Calculated properties

With SCAN, we obtain for ZrSn2S4Se2 in Cm (remark: doubtful: it includes the strain energy of another functional's geometry) an energy of formation of -0.82 eV/atom.
Calculations on Ba2MgN6C6O6 in R-3 with r²SCAN yield an energy of formation of -1.36 eV/atom.
Calculations on HfPt3S3Se5 in Pm with HSE06+D3(BJ) yield an energy of formation of -0.73 eV/atom.
With GGA-PBEsol, we obtain for ZnInGaTe2Se2 in C2 an energy of formation of -0.43 eV/atom.
Calculations on Zr6InZn in Pm-3 with r²SCAN yield an energy of formation of -0.21 eV/atom.
With HSE, we obtain for Mg3AuCu2 in P-3m1 (remark: doubtful: it includes the strain energy of another functional's geometry) an energy of formation of -0.28 eV/atom.
With vdW-DF, we obtain for Sc4SSe5 in C2/m (remark: doubtful: it includes the strain energy of another functional's geometry) an energy of formation of -1.80 eV/atom.
Calculations on Ta7Mo in Cmmm with SevenNet-l3i5 (machine-learned potential) yield an energy of formation of -0.03 eV/atom.
With HSE, we obtain for Li2HgBr2I2 in P1 an energy of formation of -1.14 eV/atom.
Calculations on La2InSi in Fm-3m with rMS-RPBEl yield an energy of formation of -0.44 eV/atom.
With HSE, we obtain for HfZrAg2 in P4mm an energy of formation of -0.11 eV/atom.
Calculations on MgGa2Se3Te in P1 with SevenNet-0+D3(BJ) (machine-learned potential) yield an energy of formation of -0.71 eV/atom.